First-principles data

NaSr3N (space group P63/mmc) / r2SCAN+rVV10 / net spin moment 0.00 μ_B/atom
MoSi2P2Te2 (space group P-6m2) / r2SCAN+rVV10 with independent particles and HSE06's gap / IPA optical dielectric constant 12.03 / variation of the optical absorption onset with polarisation 0.50 eV / maximum theoretical power conversion efficiency (PCE) of a solar absorber layer 500 nm thick 17.2 % / optical absorption coefficient α at 589 nm 11.62 per μm